We ran hybrid DFT (HSE06) on CsRb3Au2HCl (Pm, monoclinic) and found that its calculated VBM–CBM gap is 3.00 eV. We ran DFT (r2SCAN) on TiPtSi (P-62m, hexagonal) and found that its calculated density is 10.13 g/cm³, its ⟨dNN⟩ is 2.492 angstrom, its unit cell dimension a is 6.382 angstrom, its c-axis length is 3.778 angstrom and its shortest interatomic distance involving Pt is 2.394 angstrom. We ran rev-vdW-DF2 on AuCuAl2Se4 (I-4) and found that its volume per atom is 23.4 A^3/atom. When WV (Pm-3m, cubic) is calculated with DFT (PBEsol), the E_form is -0.08 eV per atom.